Calculated properties

With r²SCAN, we obtain for an O atom (bonded to 2 In, 1 Ga and 1 Zn; 3.13 Å from the defect) at an O vacancy holding one H (charge +1; as H on metal; the missing O was bonded to 1 In, 2 Ga and 1 Zn; nearest metals Ga at 1.8 Å, In at 2.0 Å, Ga at 2.6 Å, Zn at 3.1 Å and Ga at 3.2 Å) in In-Ga-Zn oxide (amorphous, 3:2:1 metal atomic ratio) (remark: such values missed their lab check; a learned potential made the glass) a ¹⁷O quadrupole coupling constant (C_Q) of 3.87 MHz and a quadrupolar asymmetry of 0.05. Calculations on an O atom (bonded to 1 In, 1 Ga and 2 Zn; 3.71 Å from the defect) at an O vacancy (charge 0; the missing O was bonded to 3 In and 1 Zn; nearest metals Zn at 1.7 Å, In at 2.0 Å, In at 2.2 Å, In at 2.8 Å and Zn at 3.0 Å) in In-Ga-Zn oxide (amorphous, 5:1:3 metal atomic ratio) with r²SCAN (remark: such values missed their lab check; a learned potential made the glass; it may ionize in a larger cell) yield a ¹⁷O quadrupole coupling constant (C_Q) of 2.24 MHz and a quadrupolar asymmetry of 0.54. With LAK on r2SCAN geometries, we obtain for an O atom (bonded to 4 Zn; 3.53 Å from the defect) at interstitial H (charge -1; as H on metal; nearest metals Zn at 1.7 Å, Zn at 1.8 Å, Zn at 1.9 Å, Zn at 2.6 Å and Zn at 3.3 Å) in amorphous Ga-Zn oxide (Ga:Zn = 1:2) (remark: such values missed their lab check; a learned potential made the glass; usually not the lowest form at this charge) a ¹⁷O quadrupole coupling constant (C_Q) of -2.57 MHz. Calculations on an O atom (bonded to 2 Ga and 2 Zn; 3.32 Å from the defect) at an O vacancy (charge +2; the missing O was bonded to 1 In, 1 Ga and 2 Zn; nearest metals Ga at 2.0 Å, Zn at 2.1 Å, Zn at 2.5 Å, In at 2.7 Å and Ga at 3.5 Å) in In-Ga-Zn oxide (amorphous, 1:3:2 metal atomic ratio) with LAK on r2SCAN geometries (remark: such values missed their lab check; a learned potential made the glass; includes a lasting rearrangement of the glass) yield a ¹⁷O quadrupole coupling constant (C_Q) of 2.22 MHz. Calculations on an O atom (bonded to 4 Zn; 3.27 Å from the defect) at an O vacancy (charge +2; the missing O was bonded to 2 Ga and 1 Zn; nearest metals Ga at 1.9 Å, Zn at 2.2 Å, Zn at 3.3 Å, Zn at 3.5 Å and Zn at 3.5 Å) in amorphous Ga-Zn-O with Ga:Zn = 1:5 with HSE06 on r2SCAN geometries (remark: such values missed their lab check; a learned potential made the glass; includes a lasting rearrangement of the glass) yield a ¹⁷O quadrupole coupling constant (C_Q) of 3.35 MHz. With r²SCAN, we obtain for an O atom (bonded to 2 In and 2 Ga; to 1 In and 2 Ga without the defect; 3.22 Å from the defect) at an O vacancy holding one H (charge -1; as H on metal; the missing O was bonded to 1 In and 2 Ga; nearest metals Ga at 1.8 Å, In at 2.1 Å, Ga at 2.1 Å, Ga at 3.4 Å and Ga at 3.6 Å) in amorphous In-Ga oxide (In:Ga = 1:5) (remark: such values missed their lab check; a learned potential made the glass; metals trap two of the electrons, and in HSE06 such forms are almost never as stable as charge +1) a ¹⁷O quadrupole coupling constant (C_Q) of -3.76 MHz and a quadrupolar asymmetry of 0.34. With r²SCAN, we obtain for an O atom (bonded to 1 In, 1 Ga and 1 Zn; to 1 In, 1 Ga and 2 Zn without the defect; 2.62 Å from the defect) at an O vacancy holding one H (charge -1; as H on metal; the missing O was bonded to 3 In and 1 Zn; nearest metals In at 2.1 Å, Zn at 2.3 Å, In at 2.4 Å, In at 2.4 Å and In at 3.1 Å) in In-Ga-Zn oxide (amorphous, 1:3:6 metal atomic ratio) (remark: such values missed their lab check; a learned potential made the glass; it may ionize in a larger cell; metals trap two of the electrons, and in HSE06 such forms are almost never as stable as charge +1) a ¹⁷O quadrupole coupling constant (C_Q) of 3.71 MHz and a quadrupolar asymmetry of 0.27. Calculations on an O atom (bonded to 1 Ga and 2 Zn; 3.65 Å from the defect) at an O vacancy holding two H (charge +2; as one H on metal and a hydroxyl; the missing O was bonded to 2 In and 2 Zn; nearest metals In at 1.9 Å, Zn at 2.1 Å, Zn at 2.2 Å, Ga at 3.1 Å and In at 3.2 Å) in In-Ga-Zn oxide (amorphous, 1:1:4 metal atomic ratio) with LAK on r2SCAN geometries (remark: such values missed their lab check; a learned potential made the glass) yield a ¹⁷O quadrupole coupling constant (C_Q) of 4.82 MHz. With r²SCAN, we obtain for an O atom (bonded to 3 Ga and 1 Zn at 1.82 to 2.14 Å) in amorphous In-Ga-Zn oxide (In:Ga:Zn = 1:4:1) (defect-free, quenched sample 5) (remark: such values missed their lab check; a learned potential made the glass) a ¹⁷O quadrupole coupling constant (C_Q) of -3.15 MHz and a quadrupolar asymmetry of 0.56. Calculations on an O atom (bonded to 1 In and 2 Zn; 3.57 Å from the defect) at an O vacancy (charge 0; the missing O was bonded to 2 In and 2 Zn; nearest metals In at 1.8 Å, Zn at 1.8 Å, Zn at 2.5 Å, In at 2.7 Å and Zn at 3.1 Å) in amorphous In-Zn oxide (In:Zn = 1:2) with LAK on r2SCAN geometries (remark: such values missed their lab check; a learned potential made the glass) yield a ¹⁷O quadrupole coupling constant (C_Q) of 2.85 MHz. Calculations on an O atom (bonded to 1 In and 2 Ga; 2.71 Å from the defect) at interstitial H (charge +1; as a hydroxyl; nearest metals Ga at 2.3 Å, Ga at 2.6 Å, In at 2.7 Å, Ga at 2.8 Å and In at 3.0 Å) in In-Ga-Zn oxide (amorphous, 1:2:1 metal atomic ratio) with HSE06 on r2SCAN geometries (remark: such values missed their lab check; a learned potential made the glass) yield a ¹⁷O quadrupole coupling constant (C_Q) of 5.33 MHz. Calculations on an O atom (bonded to 1 In and 3 Zn; 2.98 Å from the defect) at an O vacancy holding one H (charge +1; as H on metal; the missing O was bonded to 2 In and 2 Zn; nearest metals Zn at 1.9 Å, In at 2.2 Å, In at 2.4 Å, Zn at 2.7 Å and Zn at 3.6 Å) in amorphous In-Zn-O with In:Zn = 1:5 with HSE06 on r2SCAN geometries (remark: such values missed their lab check; a learned potential made the glass) yield a ¹⁷O quadrupole coupling constant (C_Q) of 2.15 MHz. Calculations on an O atom (bonded to 4 In; 3.43 Å from the defect) at an O vacancy (charge +2; the missing O was bonded to 3 In; nearest metals In at 1.8 Å, In at 2.4 Å, In at 2.5 Å, In at 3.2 Å and In at 3.3 Å) in In-Ga-Zn oxide (amorphous, 10:1:1 metal atomic ratio) with r²SCAN (remark: such values missed their lab check; a learned potential made the glass) yield a ¹⁷O quadrupole coupling constant (C_Q) of -2.08 MHz and a quadrupolar asymmetry of 0.59. With HSE06 on r2SCAN geometries, we obtain for an O atom (bonded to 1 In and 3 Zn; 2.76 Å from the defect) at two interstitial H from a split H2 (charge 0; as one H on metal and a hydroxyl; the metals nearest to either H are Zn at 1.7 Å, Zn at 1.8 Å, Zn at 2.2 Å, In at 2.6 Å and In at 2.8 Å) in amorphous In-Ga-Zn oxide (In:Ga:Zn = 2:1:3) (remark: such values missed their lab check; a learned potential made the glass) a ¹⁷O quadrupole coupling constant (C_Q) of -2.16 MHz. Calculations on an O atom (bonded to 1 In, 1 Ga and 2 Zn; to 1 In, 1 Ga and 1 Zn without the defect; 2.50 Å from the defect) at an O vacancy (charge +2; the missing O was bonded to 4 Zn; nearest metals Zn at 2.0 Å, Zn at 2.1 Å, Zn at 2.1 Å, Zn at 2.3 Å and Ga at 3.3 Å) in In-Ga-Zn oxide (amorphous, 5:1:6 metal atomic ratio) with r²SCAN (remark: such values missed their lab check; a learned potential made the glass) yield a ¹⁷O quadrupole coupling constant (C_Q) of -2.59 MHz and a quadrupolar asymmetry of 0.86. Calculations on an O atom (bonded to 1 In and 3 Zn; 3.25 Å from the defect) at an O vacancy with one H 3.4 Å away (charge -1; as H on metal; the missing O was bonded to 4 Zn; the metals nearest to the vacant site are In at 1.8 Å, Zn at 1.9 Å, Zn at 1.9 Å, Zn at 2.7 Å and Zn at 3.1 Å) in amorphous In-Zn-O with In:Zn = 1:3 with r²SCAN (remark: such values missed their lab check; a learned potential made the glass; it may ionize in a larger cell; metals trap two of the electrons, and in HSE06 such forms are almost never as stable as charge +1) yield a ¹⁷O quadrupole coupling constant (C_Q) of -1.96 MHz and a quadrupolar asymmetry of 0.81. With LAK on r2SCAN geometries, we obtain for an O atom (bonded to 3 Ga; 2.97 Å from the defect) at an O vacancy (charge 0; the missing O was bonded to 2 Ga and 1 Zn; nearest metals Ga at 1.5 Å, Ga at 1.7 Å, Ga at 3.5 Å, Ga at 3.6 Å and Zn at 3.6 Å) in amorphous Ga-Zn-O with Ga:Zn = 1:1 (remark: such values missed their lab check; a learned potential made the glass; includes a lasting rearrangement of the glass) a ¹⁷O quadrupole coupling constant (C_Q) of 5.30 MHz. With HSE06 on r2SCAN geometries, we obtain for an O atom (bonded to 3 In and 1 Zn; 2.83 Å from the defect) at interstitial H (charge -1; as H on metal; nearest metals In at 1.9 Å, In at 2.0 Å, Zn at 2.5 Å, Zn at 2.8 Å and In at 3.0 Å) in amorphous In-Zn-O with In:Zn = 2:1 (remark: such values missed their lab check; a learned potential made the glass; usually not the lowest form at this charge) a ¹⁷O quadrupole coupling constant (C_Q) of -1.10 MHz. Calculations on an O atom (bonded to 3 In and 1 Zn; 2.97 Å from the defect) at an O vacancy with one H 3.7 Å away (charge -1; as H on metal; the missing O was bonded to 1 In, 1 Ga and 2 Zn; the metals nearest to the vacant site are Zn at 1.6 Å, In at 2.0 Å, In at 2.2 Å, Zn at 2.3 Å and Ga at 3.0 Å) in In-Ga-Zn oxide (amorphous, 4:2:3 metal atomic ratio) with HSE06 on r2SCAN geometries (remark: such values missed their lab check; a learned potential made the glass; it may ionize in a larger cell; metals trap two of the electrons, and in HSE06 such forms are almost never as stable as charge +1) yield a ¹⁷O quadrupole coupling constant (C_Q) of 3.00 MHz. Calculations on an O atom (bonded to 2 In and 2 Ga; 3.07 Å from the defect) at interstitial H (charge +1; as a hydroxyl; nearest metals Ga at 2.5 Å, In at 2.7 Å, In at 2.8 Å, Ga at 3.1 Å and In at 3.1 Å) in amorphous In-Ga-O with In:Ga = 2:1 with LAK on r2SCAN geometries (remark: such values missed their lab check; a learned potential made the glass; includes a lasting rearrangement of the glass) yield a ¹⁷O quadrupole coupling constant (C_Q) of 2.01 MHz. Calculations on an O atom (bonded to 3 In and 1 Ga; 2.97 Å from the defect) at interstitial H (charge -1; as a hydroxyl; nearest metals In at 2.4 Å, Ga at 2.6 Å, In at 2.6 Å, In at 2.7 Å and In at 2.8 Å) in amorphous In-Ga-O with In:Ga = 3:1 with r²SCAN (remark: such values missed their lab check; a learned potential made the glass; it may ionize in a larger cell; metals trap two of the electrons, and in HSE06 such forms are almost never as stable as charge +1) yield a ¹⁷O quadrupole coupling constant (C_Q) of -2.50 MHz and a quadrupolar asymmetry of 0.78. With r²SCAN, we obtain for an O atom (bonded to 2 Ga and 1 Zn; 3.21 Å from the defect) at interstitial H (charge -1; as H on metal; nearest metals Ga at 1.7 Å, Ga at 1.8 Å, Ga at 2.8 Å, Ga at 3.0 Å and Ga at 3.6 Å) in amorphous Ga-Zn-O with Ga:Zn = 5:1 (remark: such values missed their lab check; a learned potential made the glass; usually not the lowest form at this charge; includes a lasting rearrangement of the glass) a ¹⁷O quadrupole coupling constant (C_Q) of 6.25 MHz and a quadrupolar asymmetry of 0.57. Calculations on an O atom (bonded to 1 In, 1 Ga and 1 Zn; 3.76 Å from the defect) at interstitial H (charge -1; as H on metal; nearest metals Zn at 1.6 Å, Ga at 1.7 Å, Zn at 3.0 Å, Ga at 3.2 Å and In at 3.3 Å) in a-InGaZnO4 model prepared by cooling at 3 K/ps with LAK on r2SCAN geometries (remark: such values missed their lab check; a learned potential made the glass; usually not the lowest form at this charge) yield a ¹⁷O quadrupole coupling constant (C_Q) of 5.97 MHz. Calculations on an O atom (bonded to 1 In, 1 Ga and 2 Zn; 2.69 Å from the defect) at an O vacancy holding two H (charge +2; as one H on metal and a hydroxyl; the missing O was bonded to 3 In and 1 Zn; nearest metals In at 2.1 Å, In at 2.3 Å, Zn at 2.3 Å, In at 2.6 Å and Ga at 3.3 Å) in In-Ga-Zn oxide (amorphous, 4:1:1 metal atomic ratio) with HSE06 on r2SCAN geometries (remark: such values missed their lab check; a learned potential made the glass; the sign means little, as η is near 1) yield a ¹⁷O quadrupole coupling constant (C_Q) of 2.82 MHz. Calculations on an O atom (bonded to 2 Ga and 1 Zn; 3.33 Å from the defect) at an O vacancy (charge 0; the missing O was bonded to 2 Ga and 1 Zn; nearest metals Ga at 1.5 Å, Zn at 1.8 Å, In at 2.5 Å, Ga at 3.0 Å and Zn at 3.2 Å) in In-Ga-Zn oxide (amorphous, 2:3:1 metal atomic ratio) with r²SCAN (remark: such values missed their lab check; a learned potential made the glass) yield a ¹⁷O quadrupole coupling constant (C_Q) of 5.68 MHz and a quadrupolar asymmetry of 0.30. Calculations on an O atom (bonded to 2 In, 1 Ga and 1 Zn at 1.87 to 2.36 Å) in In-Ga-Zn oxide (amorphous, 2:1:1 metal atomic ratio) (sample 8, generated by quenching, no defect introduced) with r²SCAN (remark: such values missed their lab check; a learned potential made the glass) yield a ¹⁷O quadrupole coupling constant (C_Q) of -2.40 MHz and a quadrupolar asymmetry of 0.55. Calculations on an O atom (bonded to 2 In and 1 Zn; to 3 In and 1 Zn without the defect; 2.91 Å from the defect) at an O vacancy holding two H (charge 0; as two H on metals; the missing O was bonded to 3 In; nearest metals In at 1.9 Å, In at 2.3 Å, In at 2.4 Å, Zn at 3.2 Å and Zn at 3.3 Å) in amorphous In-Zn oxide (In:Zn = 1:1) with HSE06 on r2SCAN geometries (remark: such values missed their lab check; a learned potential made the glass; includes a lasting rearrangement of the glass) yield a ¹⁷O quadrupole coupling constant (C_Q) of 1.52 MHz. Calculations on an O atom (bonded to 1 In, 1 Ga and 2 Zn at 1.87 to 2.19 Å) in In-Ga-Zn oxide (amorphous, 2:1:2 metal atomic ratio) (sample 7, generated by quenching, no defect introduced) with HSE06 on r2SCAN geometries (remark: such values missed their lab check; a learned potential made the glass) yield a ¹⁷O quadrupole coupling constant (C_Q) of 2.25 MHz. With LAK on r2SCAN geometries, we obtain for an O atom (bonded to 1 Ga and 2 Zn; 3.44 Å from the defect) at an O vacancy holding one H (charge -1; as H on metal; the missing O was bonded to 3 Ga; nearest metals Ga at 1.6 Å, Ga at 1.7 Å, Ga at 2.2 Å, Zn at 3.3 Å and Ga at 3.5 Å) in amorphous Ga-Zn-O with Ga:Zn = 2:1 (remark: such values missed their lab check; a learned potential made the glass; metals trap two of the electrons) a ¹⁷O quadrupole coupling constant (C_Q) of 5.21 MHz. With LAK on r2SCAN geometries, we obtain for an O atom (bonded to 3 Ga; 3.08 Å from the defect) (the higher in coupling of 2 such) at interstitial H (charge -1; as a hydroxyl; nearest metals Ga at 2.4 Å, Ga at 2.6 Å, Ga at 2.6 Å, Ga at 2.7 Å and Ga at 2.8 Å) in a-Ga2O3 (remark: such values missed their lab check; a learned potential made the glass; metals trap two of the electrons; includes a lasting rearrangement of the glass) a ¹⁷O quadrupole coupling constant (C_Q) of 4.21 MHz. Calculations on an O atom (bonded to 3 In; to 3 In and 1 Ga without the defect; 2.96 Å from the defect) at an O vacancy holding one H (charge -1; as H on metal; the missing O was bonded to 4 In; nearest metals In at 2.0 Å, In at 2.1 Å, In at 2.3 Å, In at 2.4 Å and In at 3.8 Å) in amorphous In-Ga oxide (In:Ga = 1:1) with LAK on r2SCAN geometries (remark: such values missed their lab check; a learned potential made the glass; it may ionize in a larger cell; metals trap two of the electrons, and in HSE06 such forms are almost never as stable as charge +1) yield a ¹⁷O quadrupole coupling constant (C_Q) of 1.72 MHz. With HSE06 on r2SCAN geometries, we obtain for an O atom (bonded to 3 In at 2.07 to 2.20 Å) in amorphous In-Zn oxide (In:Zn = 5:1) (defect-free, quenched sample 6) (remark: such values missed their lab check; a learned potential made the glass) a ¹⁷O quadrupole coupling constant (C_Q) of 2.40 MHz.